Calculated properties

rev-vdW-DF2 gives a two-dimensional crystal of ordered WS0.5Se1.5 (C2/m) (1-layer) (remark: doubtful) an ionization potential of 5.6 eV.

PBEsol gives BAlP2 (11-20) (R3m) (slab thickness = 8.8 Å) an ionization potential of 5.1 eV.

PBE gives a two-dimensional crystal of InI an ionization potential of 4.9 eV.

When the (110) surface of GaP (F-43m) is measured, the ionisation energy is 5.98 eV (single crystal, (110) face, 1x1 surface). PBE+D4 predicts that GaP (110) (slab thickness = 15.4 Å) has an ionization potential of 5.3 eV.

r2SCAN gives Ga2SbBi (11-20) (R3m) (slab thickness = 11.2 Å) an ionization potential of 4.4 eV.

PBE gives ordered Hf0.25Zr0.75O2 (010) (Immm) (slab thickness = 10.4 Å) an ionization potential of 6.9 eV.

PBE0@PBE gives monoclinic ZrO2 (001) (P2_1/c) (slab thickness = 10.4 Å) an ionization potential of 8.6 eV.

r2SCAN gives the (110) surface of TiS2 (Pca21) (12.7 Å film) an ionization potential of 5.7 eV.